- orthorhombic CrAu₂ [Pnma, #62]: r²SCAN net magnetization 0.0 Bohr magnetons per atom
- orthorhombic dicalcium silicide: PBEsol net magnetization 0.0 Bohr magnetons per atom
- Be2(HSO4)2(SO4) [C2]: PBE net magnetization 0.0 Bohr magnetons per atom
- orthorhombic Sr₃SiH₂ [Pnma, #62]: r²SCAN net magnetization 0.0 Bohr magnetons per atom
- tetragonal MgNiMnO₄ [P4₁22, #91]: r²SCAN+U net magnetization 0.1 Bohr magnetons per atom
- ZrTiAs [Pnma]: r²SCAN (remark: the magnetic order is undecided) net magnetization 0.0 Bohr magnetons per atom
- CsCaCl3 [Cmcm]: r²SCAN+rVV10 net magnetization 0.0 Bohr magnetons per atom
- monoclinic SrMnBr₄ [P2/m, #10]: r²SCAN+U+rVV10 net magnetization 0.0 Bohr magnetons per atom
- hexagonal SrCrAs [P6₃/mmc, #194]: r²SCAN net magnetization 0.0 Bohr magnetons per atom
- rhombohedral PBr₆Cl₁₁ [R3, #146]: r²SCAN+D3 net magnetization 0.0 Bohr magnetons per atom
- Cu2Sb-type manganese aluminum germanide: r²SCAN net magnetization 0.8 Bohr magnetons per atom; vs experiment: saturation moment per atom = 0.567 μB (Cu2Sb type, spontaneous moment)
- monoclinic BAsO₃ [Cc, #9]: r²SCAN net magnetization 0.0 Bohr magnetons per atom